First-principles data

[r2SCAN+D3(BJ)] Pt4SSe4Te3 (Cm), +3.6% biaxial strain in the (001) plane, other dimensions held: E(ε) − E(0) = 23.05 meV atom⁻¹, mean biaxial stress (tension positive) = 4.225 GPa